Simulation summary

DD-RSH-CAM run on HfZrO₄ (space group P1̄), Si on the O site (Si(O)), chemically ordered alloy, 2i lattice site, neighbour shell of 1 Hf, 2 Zr and 1 O with mean radius 2.20 Å finished: nearest-neighbour Si–O distance, charge state 0 = 1.74 Å, off-centre displacement of the Si atom at charge 0 = 1.34 Å, nearest-neighbour Si–Zr distance, charge state -2 = 2.43 Å, off-centre displacement of the Si atom at charge -2 = 1.11 Å
hybrid DFT (HSE06) run on ZrO2 (space group Pca21), Si on Zr's site (remark: this charge state isn't settled) finished: nearest-neighbour Si–O distance, charge state +4 = 1.70 Å, off-centre displacement of the Si atom at charge +4 = 0.73 Å, nearest-neighbour Si–O distance, charge state +2 = 1.67 Å, off-centre displacement of the Si atom at charge +2 = 0.24 Å, nearest-neighbour Si–O distance, charge state 0 = 1.74 Å, off-centre displacement of the Si atom at charge 0 = 0.27 Å
hybrid DFT (HSE06) run on rutile GeO₂, Si interstitial defect (Siᵢ) finished: nearest-neighbour Si–O distance, charge state +4 = 1.60 Å, nearest-neighbour Si–O distance, charge state +2 = 1.65 Å